Crystal  Symmetry  Case  Functional  Result
tetragonal AgAu2Mg2  #127  neutral point defect V_Au, 30-site supercell, all Δμ = 0 relative to the elemental phases  vdW-DF2  E_form 1.05 eV
monoclinic yttrium monosilicide  #11  -  r2SCAN+SOC  V/N 21.7 A^3/atom